formula & case & functional & remark & result \\
\hline
aqueous cleavage of the Si-O bond of Si(C3H7)(OH)2-OSiH3 (a cluster model of a low-k film or a silane's monolayer) by HF2⁻ & 3 additional explicit water molecules, 1 M etchant, associative mechanism & PBE0-D3(BJ)/SMD//B3LYP-D4 & this method missed its lab check; the change with temperature is unreliable; a lower path may exist & log10 of the reaction rate per bond in 1/s from the Eyring equation at 80 °C with 1 M etchant 1.1 \\
HF₂⁻ attack on a GaF₂(H₂O)-OGa(OH)₂(H₂O) cluster representing Ga₂O₃ with Ga–O bond rupture in aqueous medium & 3 extra explicit H2O, [etchant] = 1 M, incoming ligand coordinates to the metal first & ωB97M-V/C-PCM//B3LYP-D4 & this method missed its lab check; the change with temperature is unreliable; the metal has fewer neighbors than in many solids, so may react far more easily than its film; the metal may hold too few waters; ωB97M-V's barriers on metals are below measured ones; forms with a further bridge, which can be much lower, were left out & log10 of the reaction rate per bond in 1/s from the Eyring equation at 80 °C with 1 M etchant 8.0 \\
silicon nitride wet-etch step in which aqueous H₃O⁺ breaks the Si-N bond of the model cluster Si(OH)₃-NHSi(OH)₃ by acid hydrolysis & 3 additional explicit water molecules, 1 M etchant, associative mechanism & LC-ωPBE-D3(BJ)/SMD//B3LYP-D4 & this method missed its lab check; the change with temperature is unreliable; ωB97M-V's Si-N barriers are far below those from measured etch rates & log10 of the reaction rate per bond in 1/s from the Eyring equation at 80 °C with 1 M etchant 4.7; log10 of the reaction rate per bond in 1/s from the Eyring equation at 160 °C with 1 M etchant 4.3 \\
hydrolytic cleavage of the silicon–carbon bond of the SiCN model compound Si(NH₂)₃-CH₂SiH₃ by H2O in an aqueous medium & +3 explicit H2O, pure H2O, associative & PBE0-D3(BJ)/SMD//B3LYP-D4 & this method missed its lab check; the change with temperature is unreliable; probably overstates the barrier, as another protonated group would leave first & log10 of the pseudo-first-order Eyring rate constant per bond in s⁻¹ at 80 °C in pure water -6.8; log10 of the pseudo-first-order Eyring rate constant per bond in s⁻¹ at 160 °C in pure water -3.4 \\
aqueous silicon–hydrogen bond oxidation in the Si(SiH₃)₂(OH)–H cluster model of Si with peracetic acid as the oxidizing agent & 1 M etchant, +3 explicit H2O, multi-step oxidation & PBE0-D3(BJ)/SMD//B3LYP-D4 & this method missed its lab check; the change with temperature is unreliable & log10 of the reaction rate per bond in 1/s from the Eyring equation at 80 °C with 1 M etchant -1.0 \\
aqueous-phase oxidation of the germanium–hydrogen bond in Ge(OH)₃-H by peroxyacetic acid & 1 M etchant, +3 explicit H2O, multi-step oxidation & r²SCAN-D4/SMD//B3LYP-D4 & this method missed its lab check; the change with temperature is unreliable; B3LYP-D4 and ωB97M-V disagree, so the saddle may be misplaced; ωB97M-V's barriers for Ge and SiGe are far above those from measured etch rates & log10 of the reaction rate per bond in 1/s from the Eyring equation at 80 °C with 1 M etchant 0.2 \\
rupture of the Si–N bond of SiF₃-N(SiH₃)₂ (a molecular model of silicon nitride) by the OH⁻ anion together with the N(CH₃)₄⁺ cation in water & 3 additional explicit water molecules, 1 M preassociated etchant, associative pathway & LC-ωPBE-D3(BJ)/SMD//B3LYP-D4 & this method missed its lab check; the change with temperature is unreliable; ωB97M-V's Si-N barriers are far below those from measured etch rates & log10 k (Eyring, per bond, k in s⁻¹, 80 °C, 1 M preassociated etchant) 0.5 \\
Si–O bond-breaking reaction of H₃PO₄ with the titanium silicate cluster Si(OH)₃-OTi(OH)₃ in water & 3 additional explicit water molecules, 1 M etchant, associative mechanism & PBE0-D3(BJ)/SMD//B3LYP-D4 & this method missed its lab check; the change with temperature is unreliable; a lower path may exist; the metal has fewer neighbors than in many solids, so may react far more easily than its film; the metal may hold too few waters; forms with a further bridge, which can be much lower, were left out & log10 of the reaction rate per bond in 1/s from the Eyring equation at 80 °C with 1 M etchant 0.7; log10 of the reaction rate per bond in 1/s from the Eyring equation at 160 °C with 1 M etchant 0.7 \\
HF₂⁻ attack on a GeH₂(SiH₃)-SiH₃ cluster representing SiGe with Ge–Si bond rupture in aqueous medium & 1 M etchant, +3 explicit H2O, direct reaction, no adduct formed & ωB97M-V/C-PCM//B3LYP-D4 & this method missed its lab check; the change with temperature is unreliable; ωB97M-V's barriers for Ge and SiGe are far above those from measured etch rates & log10 of the reaction rate per bond in 1/s from the Eyring equation at 80 °C with 1 M etchant -13.2 \\
the aqueous cleavage of the Ge-N bond of Ge(OH)3-NHGe(OH)3 (a cluster model of the oxidised surface of a nitride of Ge) by HF2⁻ & 3 further explicit waters, etchant at 1 mol/L, associative path & PBE0-D3(BJ)/SMD//B3LYP-D4 & this method missed its lab check; the change with temperature is unreliable & log10 of the reaction rate per bond in 1/s from the Eyring equation at 80 °C with 1 M etchant 7.9 \\
wet-etch step in which H₃PO₄ in water breaks the Si-Ge bond of the SiGe cluster model SiH₂(GeH₃)-GeH₃ & 1 M etchant, +3 explicit H2O, direct reaction, no adduct formed & ωB97M-V/C-PCM//B3LYP-D4 & this method missed its lab check; the change with temperature is unreliable; ωB97M-V's barriers for Ge and SiGe are far above those from measured etch rates & log10 of the reaction rate per bond in 1/s from the Eyring equation at 80 °C with 1 M etchant -6.4; log10 of the reaction rate per bond in 1/s from the Eyring equation at 160 °C with 1 M etchant -4.6 \\
hydrolytic cleavage of the silicon–oxygen bond of the SiO₂ model compound Si(OSiH₃)₂F-OSiH₃ facilitated by aqueous NH₃ & 3 additional explicit water molecules, 1 M etchant, associative mechanism & LC-ωPBE-D3(BJ)/SMD//B3LYP-D4 & this method missed its lab check; the change with temperature is unreliable & log10 of the reaction rate per bond in 1/s from the Eyring equation at 80 °C with 1 M etchant 2.3 \\
hydrolytic cleavage of the gallium–arsenic bond of the GaAs model compound Ga(OH)₂(H₂O)-AsH₂ by H2O in an aqueous medium & hydrolysis in pure H₂O, 3 explicit waters in addition to the reactants & LC-ωPBE-D3(BJ)/SMD//B3LYP-D4 & this method missed its lab check; the change with temperature is unreliable; rough, as its top isn't a saddle; the metal has fewer neighbors than in many solids, so may react far more easily than its film; the metal may hold too few waters; ωB97M-V's barriers on metals are below measured ones & log10 of the pseudo-first-order Eyring rate constant per bond in s⁻¹ at 80 °C in pure water -1.6; log10 of the pseudo-first-order Eyring rate constant per bond in s⁻¹ at 160 °C in pure water -0.2 \\
OH⁻ attack on a Si(OH)₂F-OSiH₃ cluster representing SiO₂ with Si–O bond rupture in aqueous medium & 3 additional explicit water molecules, 1 M etchant, associative mechanism & PBE0-D3(BJ)/SMD//B3LYP-D4 & this method missed its lab check; the change with temperature is unreliable & log10 of the reaction rate per bond in 1/s from the Eyring equation at 80 °C with 1 M etchant 4.0 \\
the aqueous cleavage of the Ga-O bond of Ga(OH)2(H2O)-OSi(OH)3 (a cluster model of a silicate of Ga) by HF2⁻ & 3 further explicit waters, etchant at 1 mol/L, a path on which the metal first binds the new group & r²SCAN-D4/SMD//B3LYP-D4 & this method missed its lab check; the change with temperature is unreliable; the metal has fewer neighbors than in many solids, so may react far more easily than its film; the metal may hold too few waters; ωB97M-V's barriers on metals are below measured ones; forms with a further bridge, which can be much lower, were left out & log10 of the reaction rate per bond in 1/s from the Eyring equation at 80 °C with 1 M etchant 7.7 \\
Si-Si cleavage reaction between F⁻(aq) and the Si(OH)₃-SiH₃ cluster model of silicon & 3 additional explicit water molecules, 1 M etchant, associative mechanism & PBE0-D3(BJ)/SMD//B3LYP-D4 & this method missed its lab check; the change with temperature is unreliable & log10 of the reaction rate per bond in 1/s from the Eyring equation at 80 °C with 1 M etchant 3.6 \\
aqueous cleavage of the Si-As bond of Si(OH)3-AsH2 (a cluster model of arsenic-doped silicon) by HF2⁻ & 3 additional explicit water molecules, 1 M etchant, associative mechanism & ωB97M-V/C-PCM//B3LYP-D4 & this method missed its lab check; the change with temperature is unreliable & log10 of the reaction rate per bond in 1/s from the Eyring equation at 80 °C with 1 M etchant 2.3 \\
the aqueous cleavage of the Sn-O bond of Sn(CH3)(OH)2-OSn(OH)2CH3 (a cluster model of a tin-oxo resist) by F⁻ & 3 further explicit waters, etchant at 1 mol/L, a path on which the metal first binds the new group & PBE0-D3(BJ)/SMD//B3LYP-D4 & this method missed its lab check; the change with temperature is unreliable; the metal has fewer neighbors than in many solids, so may react far more easily than its film; the metal may hold too few waters; ωB97M-V's barriers on metals are below measured ones; forms with a further bridge, which can be much lower, were left out & log10 of the reaction rate per bond in 1/s from the Eyring equation at 80 °C with 1 M etchant 7.2 \\
the aqueous cleavage of the Si-O bond of Si(OH)3-OSiH3 (a cluster model of SiO2) by HO2⁻ (keeping its O-O bond) & 3 further explicit waters, etchant at 1 mol/L, associative path & DLPNO-CCSD(T)/CBS//B3LYP-D4 plus ωB97M-V/SMD solvation & this method missed its lab check; the change with temperature is unreliable & log10 of the reaction rate per bond in 1/s from the Eyring equation at 80 °C with 1 M etchant 2.6 \\
Si-N cleavage reaction in the SiN_x wet etch by aqueous HCl (model cluster Si(NH₂)₂(OH)-NHSiH₃) & 3 additional explicit water molecules, 1 M preassociated etchant, associative pathway & DLPNO-CCSD(T)/CBS//B3LYP-D4 plus ωB97M-V/SMD solvation & this method missed its lab check; the change with temperature is unreliable; probably overstates the barrier, as another protonated group would leave first; ωB97M-V's Si-N barriers are far below those from measured etch rates & log10 k (Eyring, per bond, k in s⁻¹, 80 °C, 1 M preassociated etchant) -3.7 \\
the aqueous cleavage of the Si-B bond of Si(OH)3-BH3⁻ (a cluster model of boron-doped silicon) by OH⁻ & 3 further explicit waters, etchant at 1 mol/L, dissociative path & LC-ωPBE-D3(BJ)/SMD//B3LYP-D4 & this method missed its lab check; the change with temperature is unreliable; continuum solvation is poor at so high a charge & log10 of the reaction rate per bond in 1/s from the Eyring equation at 80 °C with 1 M etchant -9.3 \\
the aqueous cleavage of the Si-Cl bond of SiCl(OH)2-Cl by F⁻ & 3 further explicit waters, etchant at 1 mol/L, associative path & DLPNO-CCSD(T)/CBS//B3LYP-D4 plus ωB97M-V/SMD solvation & this method missed its lab check; the change with temperature is unreliable & log10 of the reaction rate per bond in 1/s from the Eyring equation at 80 °C with 1 M etchant 5.9 \\
B(OH)₂-OSi(OH)₃ + HF + H₃O⁺ reaction in water (B-O cleavage, borosilicate glass cluster model) & 3 additional explicit water molecules, 1 M preassociated etchant, associative pathway & PBE0-D3(BJ)/SMD//B3LYP-D4 & this method missed its lab check; the change with temperature is unreliable & log10 k (Eyring, per bond, k in s⁻¹, 80 °C, 1 M preassociated etchant) 4.4 \\
the aqueous oxidation of the Ge-Si bond of GeH(SiH3)2-SiH3 (a cluster model of SiGe) by H2O2 & 3 further explicit waters, etchant at 1 mol/L, one-step oxidation & ωB97M-V/C-PCM//B3LYP-D4 & this method missed its lab check; the change with temperature is unreliable; ωB97M-V's barriers for Ge and SiGe are far above those from measured etch rates & log10 of the reaction rate per bond in 1/s from the Eyring equation at 80 °C with 1 M etchant -9.4 \\
hydrolytic cleavage of the germanium–silicon bond of the SiGe model compound GeH(GeH₃)(SiH₃)-SiH₃ by H2O in an aqueous medium & 3 additional explicit water molecules, pure water, direct pathway without an adduct & r²SCAN-D4/SMD//B3LYP-D4 & this method missed its lab check; the change with temperature is unreliable; ωB97M-V's barriers for Ge and SiGe are far above those from measured etch rates & log10 of the pseudo-first-order Eyring rate constant per bond in s⁻¹ at 80 °C in pure water -18.0; log10 of the pseudo-first-order Eyring rate constant per bond in s⁻¹ at 160 °C in pure water -13.6 \\
NH₃-mediated Si–O bond cleavage of Si(OH)₃-OH in water & 3 additional explicit water molecules, 1 M etchant, associative mechanism & r²SCAN-D4/SMD//B3LYP-D4 & this method missed its lab check; the change with temperature is unreliable & log10 of the reaction rate per bond in 1/s from the Eyring equation at 80 °C with 1 M etchant -2.9 \\
aqueous acid attack by H₃O⁺ on cluster-modeled SiO₂ (Si(OSiH₃)(OH)₂-OSiH₃) with hydrolytic Si-O bond rupture & 3 additional explicit water molecules, 1 M etchant, associative mechanism & DLPNO-CCSD(T)/CBS//B3LYP-D4 plus ωB97M-V/SMD solvation & this method missed its lab check; the change with temperature is unreliable; probably too high, as the hydronium must stay beside the bond & log10 of the reaction rate per bond in 1/s from the Eyring equation at 80 °C with 1 M etchant -2.8; log10 of the reaction rate per bond in 1/s from the Eyring equation at 160 °C with 1 M etchant -1.9 \\
aqueous H₂O₂ oxidation of the Ge–H bond in the SiGe model cluster GeH(SiH₃)₂–H & oxidation by a one-step mechanism, 1 mol dm⁻³ etchant, 3 explicit water molecules added & ωB97M-V/C-PCM//B3LYP-D4 & this method missed its lab check; the change with temperature is unreliable; B3LYP-D4 and ωB97M-V disagree, so the saddle may be misplaced; probably too high, as this functional overestimates saddles with a long O-O bond; ωB97M-V's barriers for Ge and SiGe are far above those from measured etch rates & log10 of the reaction rate per bond in 1/s from the Eyring equation at 80 °C with 1 M etchant -13.6 \\
aqueous cleavage of the Si-F bond of Si(OSiH3)3-F (a cluster model of fluorinated SiO2) by OH⁻ & 3 additional explicit water molecules, 1 M etchant, associative mechanism & LC-ωPBE-D3(BJ)/SMD//B3LYP-D4 & this method missed its lab check; the change with temperature is unreliable; rough, as its top isn't a saddle & log10 of the reaction rate per bond in 1/s from the Eyring equation at 80 °C with 1 M etchant 4.2 \\
the aqueous cleavage of the Si-O bond of Si(OSiH3)2Cl-OSiH3 (a cluster model of SiO2) by HF2⁻ & 3 further explicit waters, etchant at 1 mol/L, associative path & r²SCAN-D4/SMD//B3LYP-D4 & this method missed its lab check; the change with temperature is unreliable & log10 of the reaction rate per bond in 1/s from the Eyring equation at 80 °C with 1 M etchant 4.4 \\
Si–Si bond rupture in aqueous medium with HF as the etching species (silicon represented by the cluster Si(SiH₃)F₂–SiH₃) & no further explicit waters, etchant at 1 mol/L, direct path with no adduct & LC-ωPBE-D3(BJ)/SMD//B3LYP-D4 & this method missed its lab check; the change with temperature is unreliable & log10 of the reaction rate per bond in 1/s from the Eyring equation at 80 °C with 1 M etchant -12.9 \\
aqueous-phase scission of the Si-O linkage by F⁻ in the Si(CH₃)₂(OH)-OSiH₃ cluster representing a low-κ organosilicate dielectric & 3 additional explicit water molecules, 1 M etchant, associative mechanism & ωB97M-V/C-PCM//B3LYP-D4 & this method missed its lab check; the change with temperature is unreliable & log10 of the reaction rate per bond in 1/s from the Eyring equation at 80 °C with 1 M etchant 0.2 \\